First-principles data

Compound	Symmetry	Method	Formation energy [eV/atom]
Ca4Au5Ge3	Cm, no. 8	r²SCAN	-0.78
BaAuAlSn2	I4mm, no. 107	r²SCAN	-0.57